Calculated properties

HfCo7 (space group P-6m2)
functional: HSE06
remark: doubtful: it relaxed to a cell whose proportions differ from the given one's by over 8%
net magnetization: 1.5 μB per atom
experiment: HfCo7 (hexagonal): saturation moment per atom = 0.997 μB

Li2MnZrSe4 (space group P2/m, No. 10), spins antiparallel between neighbouring (010) planes
functional: PBEsol
net magnetization: 0.0 μB per atom